Computed values

* antipolar Pbca ZrO$_{2}$ (001) slab in vacuum (5 cation layers), pristine surface, indexed using lattice parameters 10.1, 5.3 and 5.1 Å: LDA on r²SCAN+rVV10 geometries (remark: not checked against measurements; it may have no barrier to the lower form; only metastable) surface energy (mean of both faces) 1.93 J/m², energy with respect to the bulk monoclinic (P21/c) phase 666.0 meV per cation, absolute value of the vacuum-level discontinuity across the film 0.00 eV
* Pbcn HfO$_{2}$ (100) slab in vacuum (6 cation layers), reference cell for hkl: 4.9 × 5.7 × 5.2 Å, O → NH substitutions per face: 1 per 30 Å²: r²SCAN on r²SCAN+rVV10 geometries (remark: not checked against measurements; it may have no barrier to the lower form; only metastable) surface energy (mean of both faces, relative to the crystal and free NH3 and H2O at 0 K) 2.85 J/m², E$_{form}$ referenced to monoclinic P21/c bulk and free molecular NH$_{3}$ and H$_{2}$O at 0 K 973.5 meV per cation, ΔE$_{rxn}$ of the bare slab with NH$_{3}$, evolving H$_{2}$O, per O exchanged for NH (negative if exothermic) 1.362 eV
* freestanding (100)-oriented Hf$_{0.5}$Zr$_{0.5}$O$_{2}$ thin film 3 cation layers thick, cut from the ferroelectric orthorhombic Pca2_1 phase, adsorbate-free, polar along c, Hf and Zr ordered in alternate layers: r²SCAN on r²SCAN+rVV10 geometries (remark: not checked against measurements; it may have no barrier to the lower form; only metastable) surface energy (mean of both faces) 1.99 J/m², energy with respect to the bulk monoclinic (P21/c) phase 1111.0 meV per cation, vacuum-level shift on going from the negatively to the positively polarised face -0.12 eV
* Ir (Fm-3m), (7 5 -1) surface, unreconstructed, vicinal to (110): r²SCAN+rVV10 on rescaled PBEsol geometries (remark: not checked against measurements) surface energy 3.58 J/m²